Computed values

| formula | space group | case | theory | longest distance from I to its first shell of neighbours [Å] | change in volume [%] |
|---|---|---|---|---|---|
| monoclinic ordered BBr<sub>1.5</sub>I<sub>1.5</sub> | Pm | at 6 GPa | HSE06+D3 | 2.091 | -34.94 |
| orthorhombic GeH<sub>2</sub>ClI | Pna2<sub>1</sub> | at 2 GPa | HSE06+D3 | 2.519 | -20.63 |